[r²SCAN] tetragonal AlLaZn3 [I4mm]: length of lattice vector a = 4.343 angstrom, lattice constant c = 10.45 angstrom, crystal density = 6.099 g/cc, average nearest-neighbor distance = 2.689 angstrom, distance from aluminum to the closest atom in its first coordination shell = 2.515 angstrom, largest Al–ligand distance in the first coordination shell = 2.570 angstrom
[LDA] orthorhombic Al2CoCu2Nb [Pmma], -1% uniaxial strain along [010]: cell volume per atom = 12.5 Å^3/atom
[vdW-DF] cubic CoTi [Pm-3m], -1.2% uniaxial strain along [111]: density of states N(E) averaged over approximately E_F ± 0.2 eV = 1.125 states/eV per atom, average band velocity magnitude at E_F = 3.048 10⁵ m/s, spin polarisation of the electronic states near the Fermi level = 20.55 %, maximum local spin moment = 0.827 μ_B, strain energy per atom = 1.152 meV per atom, axial stress under uniaxial loading (tensile positive) = -1.954 GPa
[GFN1-xTB (tight binding)] monoclinic Bi4Pb4Se5Te5 [Pm]: softest optical mode frequency at q = 0 (negative if unstable) = 23.90 cm-1
[GGA-PBEsol] rhombohedral C2CrN3Ti4 [R3m]: length of lattice vector a = 2.998 angstrom, lattice constant c = 36.06 angstrom, crystal density = 5.491 g/cc, average nearest-neighbor distance = 2.091 angstrom
[MACE-MPA-0 (machine-learned potential)] tetragonal FeHf2Ni9 [P4/mmm]: Voigt–Reuss–Hill shear modulus = 93.32 GPa, Hill Young's modulus E_H = 240.2 GPa, elastic stiffness c11 = 283.1 GPa, elastic stiffness c12 = 137.9 GPa, elastic stiffness c13 = 143.1 GPa, elastic stiffness c33 = 275.4 GPa
[GGA-PBEsol] Zn5HgTe6 [P1]: E_form = -0.23 eV per atom
[GGA-PBEsol] cubic AgCu4Dy [F-43m], -2% biaxial strain in the (111) plane: length of lattice vector a = 6.985 angstrom, crystal density = 10.24 g/cc, average nearest-neighbor distance = 2.578 angstrom, distance from silver to the closest atom in its first coordination shell = 2.864 angstrom, largest Ag–ligand distance in the first coordination shell = 3.082 angstrom, (111) out-of-plane strain = 2.008 %; vs lab value: unstrained AgCu4Dy (AuBe5 type, F-43m): a = 7.112 Å (powder, X-ray diffraction)
[r²SCAN] orthorhombic Fe2Ni [Immm], +2% biaxial strain in the (010) plane, other dimensions held (remark: doubtful: it relaxed to a cell whose proportions differ from the given one's by over 8%): net magnetization = 2.19 μ_B/atom
[CHGNet 0.3.0 (machine-learned potential)] cubic NiO6Sr2U [Fm-3m]: softest optical mode frequency at q = 0 (negative if unstable) = -161.2 cm-1
[r2SCAN+rVV10+SOC] YZnPb [P63/mmc], -0.75% biaxial strain in the (11-20) plane: calculated E_gap = 0.00 eV
[SOGGA11] ZrNb3Si2 [Fmm2]: cell volume per atom = 17.1 Å^3/atom
[HSE] orthorhombic Pb4SSe2Te [Imma], Imma order with 62% unlike pairs: crystal density = 7.895 g/cc, average nearest-neighbor distance = 3.088 angstrom, length of lattice vector a = 8.802 angstrom, lattice parameter b = 12.45 angstrom, lattice constant c = 8.803 angstrom
[GGA-PBEsol] tetragonal O6Pb2RuTi [P4/mmm] (remark: doubtful): cell volume per atom = 12.0 Å^3/atom
[GGA-PBEsol] Ni3InSnS2 [R-3m], +1.5% biaxial strain in the (0001) plane: density of states N(E) averaged over approximately E_F ± 0.2 eV = 0.508 states/eV per atom, strain energy per atom = 3.363 meV per atom, avg. in-plane stress (+ = tension) = 2.233 GPa
[HSE06+D3(BJ)] monoclinic C7H12Cl6N6O6 [C2], at 1 GPa: calculated minimum direct band gap = 5.546 eV
[GGA-PBEsol] tetragonal EuNi2Sb2 [I4/mmm]: E_form = -0.60 eV per atom
[GGA-PBEsol] tetragonal Ge2MgPdPt [I-4m2]: density of states N(E) averaged over approximately E_F ± 0.2 eV = 0.404 states/eV per atom
[AM05] Pt2Ni3Sn4 [P3m1]: density of states N(E) averaged over approximately E_F ± 0.2 eV = 0.466 states/eV per atom
[HSE06+D3(BJ)] triclinic C3H6N8 [P-1]: calculated E_gap = 5.31 eV
[MGGAC] tetragonal ordered Hf0.5Ti0.5Pd3 [P4/mmm] (remark: doubtful: the average over energy may be far from the value at the Fermi level itself, and can even change the other way): density of states N(E) averaged over approximately E_F ± 0.4 eV = 0.626 states/eV per atom
[rev-vdW-DF2] rhombohedral CuSbSeTe [R-3m]: hole effective mass m_h* harmonically averaged over directions = 0.424 m_0
[LDA] hexagonal HfSi [P63/mmc]: density of states N(E) averaged over approximately E_F ± 0.2 eV = 0.175 states/eV per atom, average band velocity magnitude at E_F = 4.394 10⁵ m/s, relative total energy (Pnma phase taken as zero) = 781.7 meV per atom
[PBE0@PBE] trigonal S2SeTeW2 [P3m1], -3% biaxial strain in the (0001) plane, other dimensions held: calculated E_gap = 1.83 eV
[GGA-PBEsol] monoclinic Cr2W5 [C2/m]: density of states N(E) averaged over approximately E_F ± 0.2 eV = 0.539 states/eV per atom
[PET-OMAD-S (machine-learned potential)] tetragonal Al2Te3 [I41md]: cell volume per atom = 34.9 Å^3/atom
[r²SCAN] cubic Laves phase Co2Zr, +0.5% biaxial strain in the (001) plane: softest optical mode frequency at q = 0 (negative if unstable) = 112.8 cm-1
[r²SCAN] orthorhombic CCo2 [Pnnm], +1.6% uniaxial strain along [001], other dimensions held: average nearest-neighbor distance = 1.887 angstrom, distance from carbon to the closest atom in its first coordination shell = 1.887 angstrom, largest C–ligand distance in the first coordination shell = 1.903 angstrom
[GGA-PBEsol] tetragonal AlGaMn2Ni2Ti2 [P-4m2]: E_form = -0.42 eV per atom
[vdW-DF-cx] alpha-nitrogen (N), started as P213: cell volume per atom = 20.9 Å^3/atom
[PBEsol+D3] triclinic Ag2SiSnTe4 [P1], +4.5% uniaxial strain along [010]: calculated E_gap = 0.26 eV
[r²SCAN] tetragonal MgPd5Zn2 [I4/mmm]: cell volume per atom = 14.6 Å^3/atom